Calculations on InNbO4 [Pnc2, No. 30] with DD-r²SCANH yield a theoretical bandgap of 5.60 eV. Calculations on ordered Sr0.5Ca0.5F2 [I41/amd, No. 141] with HISS yield a theoretical bandgap of 10.30 eV. With HSE06 hybrid DFT, we obtain for Zr4RuPd [P4/mmm] a theoretical bandgap of 0.00 eV. Calculations on PtNiAl2 [Fm-3m, No. 225] with mBEEF yield a theoretical bandgap of 0.00 eV. With B3PW91, we obtain for Mg3Te2S [Cm] a theoretical bandgap of 2.93 eV. With HSE06 hybrid DFT, we obtain for In2AlGaP3As [Cm, No. 8] a theoretical bandgap of 1.77 eV. With HSE03+SOC, we obtain for In3Ga2P2Sb3 [R3m] a theoretical bandgap of 0.20 eV. With HSE06 hybrid DFT, we obtain for CsAcSeTe [R3m, No. 160] (-1.6% axial strain in the [0001] direction) a theoretical bandgap of 2.72 eV.